| compound | space group | case | method | remark | result |
|---|---|---|---|---|---|
| silicon diselenide | C2/c | phosphorus replacing selenium, on 1 of 24 sublattice sites | PBE+D3(BJ) | - | net spin magnetization integrated over the cell 1 Bohr magnetons; highest spin moment of any atom 0.277 Bohr magnetons |
| titanium nitride | - | neutral oxygen in an interstitial position, supercell of 32 atoms | PBE | - | DOS within ~0.4 eV of E<sub>F</sub> 0.430 states/eV per atom |
| Au<sub>3</sub>Sc | P6<sub>3</sub>/mmc | (0001)-oriented surface, 12.0 Å thick film | PBE | - | surface energy per unit area 1.03 J/m² |
| defect chalcopyrite CdGa2Se4 | I-4 | neutral Se vacancy, under +3% of biaxial strain in the (001) plane, 35-atom cell, from the pure elements | PBEsol | - | formation energy 2.38 eV |
| CdSnAs2 | R-3m | (11-20) surface, 6.0 Å film | PBEsol | - | surface energy per unit area 0.72 J/m² |
| Si<sub>4</sub>TiV | F222 | (110)-oriented surface, 4.1 Å thick film | PBE | - | E<sub>vac</sub> − E<sub>F</sub> 3.97 eV |
| C<sub>3</sub>Ge<sub>2</sub>Si<sub>3</sub>Sn<sub>2</sub> | P3m1 | phosphorus replacing tin (3-fold site), on 1 of 6 sublattice sites | PET-OMat-S (machine-learned potential) | - | energy of substitution 0.71 eV |
| ζ-C<sub>3</sub>Nb<sub>4</sub> | - | (11-20)-oriented surface, 4.7 Å thick film | PBEsol | - | surface energy per unit area 3.40 J/m² |
| ordered Na<sub>0.5</sub>Li<sub>0.5</sub>NbO<sub>3</sub> | R3 | - | revPBE | - | calculated band-gap energy 3.20 eV |
| TiBi2AlO6 | R-3 | (11-20) surface, 5.5 Å film | r2SCAN | - | ionization potential 3.62 eV |
| O<sub>8</sub>TaTi<sub>3</sub> | Pmmm | - | PBEsol | - | E<sub>f</sub> -3.04 eV per atom |
| Al<sub>4</sub>CuIr | I422 | ruthenium replacing iridium, on 1 of 4 sublattice sites | PBE | doubtful: it includes the strain energy of another functional's geometry | energy of substitution 0.69 eV |
| ordered La<sub>2</sub>S<sub>1.5</sub>Te<sub>1.5</sub> | Cm | - | r²SCAN0+D4 | - | calculated maximum gap around the Fermi energy 2.157 eV; calculated ε(lowest unoccupied) − ε(highest occupied) 2.157 eV |
| hcp scandium | P6<sub>3</sub>/mmc | (10-11)-oriented surface, 5.0 Å thick film | PBEsol | doubtful: the average over energy may be far from the value at the Fermi level itself, and can even change the other way | DOS within ~0.2 eV of E<sub>F</sub> 2.279 states/eV per atom |
| aluminum nitride | - | (10-10)-oriented surface, 10.8 Å thick film | PBEsol+D3(BJ) | doubtful: it includes the strain energy of another functional's geometry | surface energy per unit area 2.78 J/m² |
| Cu<sub>2</sub>GaO<sub>4</sub>Sc | P-3m1 | mercury replacing gallium, on 1 of 4 sublattice sites | RPBE | - | net spin magnetization integrated over the cell 0.991 Bohr magnetons; highest spin moment of any atom 0.075 Bohr magnetons |
| B2 CoTi | Pm-3m | (110)-oriented surface, 12.7 Å thick film | PBEsol | - | DOS within ~0.2 eV of E<sub>F</sub> 0.895 states/eV per atom; degree of spin polarisation around E<sub>F</sub> 23.28 %; highest spin moment of any atom 0.805 Bohr magnetons |
| InGa2Sb2Bi | P3m1 | (11-20) surface, 6.7 Å film | PET-OMAD-S (machine-learned potential) | - | surface energy per unit area 0.42 J/m² |
| ordered Sc<sub>0.5</sub>In<sub>0.25</sub>Al<sub>0.25</sub>N | R-3m | neutral scandium-on-indium antisite, pure-element reservoirs, 32-atom supercell | SevenNet-l3i5+D3(BJ) (machine-learned potential) | - | formation energy -4.72 eV |
| ordered Si<sub>0.5</sub>Ge<sub>2.5</sub>N<sub>4</sub> | Pm | neutral germanium self-interstitial, pure-element reservoirs, 28-atom supercell | LDA | doubtful: it includes the strain energy of another functional's geometry | formation energy 4.22 eV |
| In2Ga2AlAs5 | R3m | - | SevenNet-0 (machine-learned potential) | - | elastic stiffness constant C<sub>44</sub> 18.23 GPa |
| CSi<sub>5</sub> | P3m1 | boron replacing silicon (site 2 of 5), on 1 of 20 sublattice sites | PBE | - | energy of substitution -0.57 eV |
| beta-tin-type indium antimonide | - | - | PW91 | - | DOS within ~0.2 eV of E<sub>F</sub> 0.433 states/eV per atom; ⟨v<sub>F</sub>⟩ 11.48 10⁵ m/s |
| TlAlPAs | P3m1 | (11-20) surface, 8.2 Å film | WC | - | ionization potential 5.10 eV |